First-principles data

Formula; Case; Method; Remark; Result
bare Cu(111); "surface Cu atom (bonded to 9 Cu, and to O of the adsorbate; 0.1 Å above the adsorbate-free surface's top heavy atom; one of 2 alike) beside intact adsorbed hexafluoroacetylacetone (enol), coverage 1.14 per nm²"; RPBE ΔSCF on r²SCAN+rVV10 geometries; its lab check passed, but had no case like this; "E_B(Cu 2p3/2) (E_F = 0, calibrated to one experimental line) 932.41 eV; ΔE_B(Cu 2p3/2) relative to the substrate line -0.40 eV"
bare Cu2O(111) surface; -; HSE06 ΔSCF on r²SCAN+rVV10 geometries; "its lab check passed, but had no case like this; another termination may be more stable; the surface is metastable, as it has a lower form; its calibration, in a metal, may not carry over"; binding energy E_b of the 2p3/2 level of interior copper approximately 4 Å deep (with respect to the vacuum level, aligned to one measured peak) 937.46 eV